Simulation summary

We ran HISS on AuIn2SnBi [P3m1] and found that its computed bandgap energy is 0.00 eV.
When AgScZr2 [Pmm2] is calculated with SCAN, the computed bandgap energy is 0.00 eV.
We ran HISS on Hf2ZnAl3 [R-3m] and found that its computed bandgap energy is 0.00 eV.
We ran sX-LDA on KSrI3 [Cmcm] and found that its computed bandgap energy is 4.20 eV.
We ran DFT (r2SCAN) on SrClBr [R-3m] (constrained to the BaClBr lattice) and found that its computed bandgap energy is 4.92 eV.
When Sc3BrCl2I6 [Cm] is calculated with DFT (LDA), the computed bandgap energy is 2.28 eV.
We ran hybrid DFT (HSE06) on BaAu2GaGe [I-4m2] and found that its computed bandgap energy is 0.00 eV.
When Rb2TeBrCl5 [Cm] is calculated with DFT (r2SCAN), the computed bandgap energy is 2.64 eV.
When 1T-HfSe2 [P-3m1] (-1% uniaxial strain along [0001]) is calculated with r2SCAN+D3(BJ), the computed bandgap energy is 0.77 eV. Experiment gives unstrained HfSe2 (P-3m1) a band gap of 1.13 eV.
We ran mBEEF on CdSiS3 [R-3] and found that its computed bandgap energy is 1.93 eV.
We ran hybrid DFT (HSE06) on ZrRu2TaN4 [P2/m] and found that its computed bandgap energy is 0.00 eV.
When CsAlF4 [P4/mmm] is calculated with hybrid DFT (HSE06), the computed bandgap energy is 9.47 eV.